Computed values

When the reaction As (adatom) + P (top layer) → As (top layer) + P (adatom) (an adatom's exchange into the top layer) on bare InP(110) (surface supercell of 1.47 nm²) is calculated with HSE06-D3(BJ)//r2SCAN+rVV10 (remark: not checked against measurements), the forward reaction barrier, Ea,fwd is 0.67 eV and the activation energy of the reverse reaction is 0.52 eV.